Computed values

Q: What does scalar-relativistic LDA give for an isolated neutral Ga–Rh atom pair (lowest state found, classical two-body scattering using the repulsive portion of V(R), COM collision energy) (remark: not checked against measurements)?
A: The momentum-transfer cross section (at 100 eV) is 4.19 Å², the momentum-transfer cross section (at 300 eV) is 2.68 Å², the momentum-transfer cross section (at 1000 eV) is 1.46 Å² and the momentum-transfer cross section (at 3000 eV) is 0.796 Å².

Q: What does scalar-relativistic CCSD(T) give for an isolated neutral Sb–Xe atom pair (lowest state found, classical two-body scattering using the repulsive portion of V(R), COM collision energy) (remark: not checked against measurements)?
A: The momentum-transfer cross section (at 100 eV) is 6.23 Å² and the momentum-transfer cross section (at 300 eV) is 3.87 Å².

Q: What does scalar-relativistic PBE0 give for an isolated neutral H–Mn atom pair (lowest state found, classical two-body scattering using the repulsive portion of V(R), COM collision energy) (remark: not checked against measurements)?
A: The momentum-transfer cross section (at 100 eV) is 0.765 Å², the momentum-transfer cross section (at 300 eV) is 0.353 Å², the momentum-transfer cross section (at 1000 eV) is 0.119 Å² and the momentum-transfer cross section (at 3000 eV) is 0.0335 Å².

Task: estimate the scalar-relativistic r2SCAN result for an isolated neutral Xe–Lu atom pair (lowest state found, classical two-body scattering using the repulsive portion of V(R), COM collision energy) (remark: not checked against measurements).
Answer: momentum-transfer cross section (at 100 eV) 5.98 Å², momentum-transfer cross section (at 300 eV) 3.72 Å², momentum-transfer cross section (at 1000 eV) 2.08 Å² and momentum-transfer cross section (at 3000 eV) 1.17 Å²

Q: What does scalar-relativistic MP2 give for an isolated neutral C–Ga atom pair (lowest state found, classical two-body scattering using the repulsive portion of V(R), COM collision energy) (remark: not checked against measurements)?
A: The momentum-transfer cross section (at 100 eV) is 2.10 Å², the momentum-transfer cross section (at 300 eV) is 1.15 Å², the momentum-transfer cross section (at 1000 eV) is 0.547 Å² and the momentum-transfer cross section (at 3000 eV) is 0.226 Å².

Task: estimate the scalar-relativistic r2SCAN result for an isolated neutral Ag–Bi atom pair (lowest state found, classical two-body scattering using the repulsive portion of V(R), COM collision energy) (remark: not checked against measurements).
Answer: momentum-transfer cross section (at 100 eV) 5.84 Å², momentum-transfer cross section (at 300 eV) 3.87 Å², momentum-transfer cross section (at 1000 eV) 2.23 Å² and momentum-transfer cross section (at 3000 eV) 1.25 Å²

Task: estimate the scalar-relativistic CCSD(T) result for an isolated neutral Rb–Hf atom pair (lowest state found, classical two-body scattering using the repulsive portion of V(R), COM collision energy) (remark: not checked against measurements).
Answer: momentum-transfer cross section (at 100 eV) 5.19 Å², momentum-transfer cross section (at 300 eV) 3.23 Å², momentum-transfer cross section (at 1000 eV) 1.79 Å² and momentum-transfer cross section (at 3000 eV) 0.996 Å²

Q: What does scalar-relativistic LDA give for an isolated neutral La–Ta atom pair (lowest state found, classical two-body scattering using the repulsive portion of V(R), COM collision energy) (remark: not checked against measurements)?
A: The momentum-transfer cross section (at 100 eV) is 5.47 Å², the momentum-transfer cross section (at 300 eV) is 3.65 Å², the momentum-transfer cross section (at 1000 eV) is 2.13 Å² and the momentum-transfer cross section (at 3000 eV) is 1.21 Å².

Q: What does scalar-relativistic PBE0 give for an isolated neutral Ga–Ba atom pair (lowest state found, classical two-body scattering using the repulsive portion of V(R), COM collision energy) (remark: not checked against measurements)?
A: The momentum-transfer cross section (at 100 eV) is 4.94 Å², the momentum-transfer cross section (at 300 eV) is 3.01 Å², the momentum-transfer cross section (at 1000 eV) is 1.67 Å² and the momentum-transfer cross section (at 3000 eV) is 0.880 Å².

Task: estimate the scalar-relativistic CCSD(T) result for an isolated neutral Mg–I atom pair (lowest state found, classical two-body scattering using the repulsive portion of V(R), COM collision energy) (remark: not checked against measurements).
Answer: momentum-transfer cross section (at 100 eV) 3.99 Å², momentum-transfer cross section (at 300 eV) 2.33 Å², momentum-transfer cross section (at 1000 eV) 1.18 Å² and momentum-transfer cross section (at 3000 eV) 0.551 Å²

Q: What does scalar-relativistic LDA give for an isolated neutral Sc–Cu atom pair (lowest state found, classical two-body scattering using the repulsive portion of V(R), COM collision energy) (remark: not checked against measurements)?
A: The momentum-transfer cross section (at 100 eV) is 3.15 Å², the momentum-transfer cross section (at 300 eV) is 1.90 Å², the momentum-transfer cross section (at 1000 eV) is 1.02 Å² and the momentum-transfer cross section (at 3000 eV) is 0.518 Å².

Task: estimate the scalar-relativistic CCSD(T) result for an isolated neutral K–Sb atom pair (lowest state found, classical two-body scattering using the repulsive portion of V(R), COM collision energy) (remark: not checked against measurements).
Answer: momentum-transfer cross section (at 100 eV) 4.81 Å², momentum-transfer cross section (at 300 eV) 2.82 Å², momentum-transfer cross section (at 1000 eV) 1.43 Å² and momentum-transfer cross section (at 3000 eV) 0.701 Å²

Q: What does scalar-relativistic LDA give for an isolated neutral Ti–Lu atom pair (lowest state found, classical two-body scattering using the repulsive portion of V(R), COM collision energy) (remark: not checked against measurements)?
A: The momentum-transfer cross section (at 100 eV) is 3.94 Å², the momentum-transfer cross section (at 300 eV) is 2.53 Å², the momentum-transfer cross section (at 1000 eV) is 1.43 Å² and the momentum-transfer cross section (at 3000 eV) is 0.767 Å².

Q: What does scalar-relativistic LDA give for an isolated neutral Rb–Cd atom pair (lowest state found, classical two-body scattering using the repulsive portion of V(R), COM collision energy) (remark: not checked against measurements)?
A: The momentum-transfer cross section (at 100 eV) is 4.97 Å², the momentum-transfer cross section (at 300 eV) is 3.11 Å², the momentum-transfer cross section (at 1000 eV) is 1.76 Å² and the momentum-transfer cross section (at 3000 eV) is 0.921 Å².

Task: estimate the scalar-relativistic MP2 result for an isolated pair of neutral Be and K atoms (lowest electronic state found, classical scattering by the repulsive part of the potential, by centre-of-mass energy) (remark: not checked against measurements).
Answer: momentum-transfer cross section (at 100 eV) 2.01 Å², momentum-transfer cross section (at 300 eV) 0.920 Å², momentum-transfer cross section (at 1000 eV) 0.349 Å² and momentum-transfer cross section (at 3000 eV) 0.123 Å²

Q: What does scalar-relativistic Hartree-Fock give for an isolated neutral N–Pb atom pair (lowest state found, classical two-body scattering using the repulsive portion of V(R), COM collision energy) (remark: not checked against measurements)?
A: The momentum-transfer cross section (at 100 eV) is 3.26 Å², the momentum-transfer cross section (at 300 eV) is 1.91 Å², the momentum-transfer cross section (at 1000 eV) is 0.962 Å² and the momentum-transfer cross section (at 3000 eV) is 0.454 Å².

Task: estimate the scalar-relativistic PBE0 result for an isolated neutral Al–Zr atom pair (lowest state found, classical two-body scattering using the repulsive portion of V(R), COM collision energy) (remark: not checked against measurements).
Answer: momentum-transfer cross section (at 100 eV) 3.83 Å², momentum-transfer cross section (at 300 eV) 2.17 Å², momentum-transfer cross section (at 1000 eV) 1.04 Å² and momentum-transfer cross section (at 3000 eV) 0.487 Å²

Q: What does scalar-relativistic CCSD(T) give for an isolated neutral Na–Te atom pair (lowest state found, classical two-body scattering using the repulsive portion of V(R), COM collision energy) (remark: not checked against measurements; the basis may hold a barely bound electron too tightly)?
A: The momentum-transfer cross section (at 3000 eV) is 0.515 Å².

Q: What does scalar-relativistic r2SCAN give for an isolated neutral N–Lu atom pair (lowest state found, classical two-body scattering using the repulsive portion of V(R), COM collision energy) (remark: not checked against measurements)?
A: The momentum-transfer cross section (at 100 eV) is 2.59 Å², the momentum-transfer cross section (at 300 eV) is 1.62 Å², the momentum-transfer cross section (at 1000 eV) is 0.833 Å² and the momentum-transfer cross section (at 3000 eV) is 0.399 Å².

Task: estimate the scalar-relativistic r2SCAN result for an isolated neutral Rb–Rh atom pair (lowest state found, classical two-body scattering using the repulsive portion of V(R), COM collision energy) (remark: not checked against measurements).
Answer: momentum-transfer cross section (at 100 eV) 4.58 Å², momentum-transfer cross section (at 300 eV) 3.00 Å², momentum-transfer cross section (at 1000 eV) 1.70 Å² and momentum-transfer cross section (at 3000 eV) 0.885 Å²

Q: What does scalar-relativistic CCSD(T) give for an isolated pair of neutral Br and Os atoms (lowest electronic state found, classical scattering by the repulsive part of the potential, by centre-of-mass energy) (remark: not checked against measurements)?
A: The momentum-transfer cross section (at 100 eV) is 4.86 Å², the momentum-transfer cross section (at 300 eV) is 3.18 Å², the momentum-transfer cross section (at 1000 eV) is 1.80 Å² and the momentum-transfer cross section (at 3000 eV) is 0.997 Å².

Task: estimate the scalar-relativistic CCSD(T) result for an isolated neutral Si–Ga atom pair (lowest state found, classical two-body scattering using the repulsive portion of V(R), COM collision energy) (remark: not checked against measurements; less sure, as one determinant describes the pair poorly).
Answer: momentum-transfer cross section (at 300 eV) 1.80 Å², momentum-transfer cross section (at 1000 eV) 0.921 Å² and momentum-transfer cross section (at 3000 eV) 0.427 Å²

Q: What does scalar-relativistic Hartree-Fock give for an isolated neutral Al–Si atom pair (lowest state found, classical two-body scattering using the repulsive portion of V(R), COM collision energy) (remark: not checked against measurements)?
A: The momentum-transfer cross section (at 100 eV) is 2.71 Å², the momentum-transfer cross section (at 300 eV) is 1.43 Å², the momentum-transfer cross section (at 1000 eV) is 0.647 Å² and the momentum-transfer cross section (at 3000 eV) is 0.254 Å².

Q: What does scalar-relativistic LDA give for an isolated neutral Y–Ru atom pair (lowest state found, classical two-body scattering using the repulsive portion of V(R), COM collision energy) (remark: not checked against measurements)?
A: The momentum-transfer cross section (at 100 eV) is 4.37 Å², the momentum-transfer cross section (at 300 eV) is 2.96 Å², the momentum-transfer cross section (at 1000 eV) is 1.72 Å² and the momentum-transfer cross section (at 3000 eV) is 0.899 Å².